Calculated properties

GW (G0W0 from PBE) run on GeO3Ti (P4mm) finished: calculated smallest valence-to-conduction band gap at the same k-point = 4.326 eV
DFT-PBEsol run on Nb2ReTi (P2/m), +2.4% biaxial strain in (001), no Poisson relaxation finished: min. optical phonon freq. at Γ (imag. as negative) = 138.5 cm^-1
PBE+U run on Cd3CoNiO6 (R-3c) finished: cell length a = 9.675 Å, lattice constant c = 10.24 Å
DFT-PBEsol run on Hg5Se4Te (I-4m2), +2% uniaxial strain along [001], other dimensions held finished: calculated VBM–CBM gap = 0.00 eV
DFT-r2SCAN run on Mn3O7P (R3m) finished: maximum site-projected spin moment = 3.840 μ_B
CHGNet 0.3.0+D3(BJ) (machine-learned potential) run on MoS8W3 (P-6m2), -3% (0001) biaxial strain finished: cell volume per atom = 17.1 Å3/atom
DFT (LDA) run on fluorite-type cobalt disilicide (Fm-3m), +3% strain along [110], no Poisson relaxation finished: min. optical phonon freq. at Γ (imag. as negative) = 310.8 cm^-1
B3LYP run on GeO4Ti (Cmmm), +2% biaxial strain in (100), no Poisson relaxation finished: calculated smallest valence-to-conduction band gap at the same k-point = 2.892 eV
DFT-PBE run on Cl6Cs2ScTl (Fm-3m), +1.6% (001) biaxial strain finished: hole conductivity effective mass (directional harmonic mean) = 0.688 mₑ
HSE06@PBE run on BiSbSe3, sheet (remark: doubtful) finished: E_vac − E_VBM = 5.94 eV
DFT-PBEsol run on germanium selenide, free-standing 2D crystal (remark: without LO-TO splitting) finished: ω_max(Γ) = 239 cm^-1
PET-MAD-S 1.6 (machine-learned potential) run on BaO6SrZr2 (P4/mmm), +0.75% (001) biaxial strain finished: energy relative to the unstrained structure = 1.818 meV/atom, average in-plane stress (tensile positive) = 2.614 GPa